At the r2SCAN+rVV10 level, one Ag adatom on Si(111):Cl (one Cl on each surface Si) shows a closest Cl separation at the energetically most favourable adsorption site of 2.50 Å, a height h at the preferred adsorption site, above the top atom of the clean surface of 0.22 Å and an adatom local spin magnetic moment, magnitude, by Hirshfeld analysis at the energetically most favourable site of 0.02 Bohr magnetons.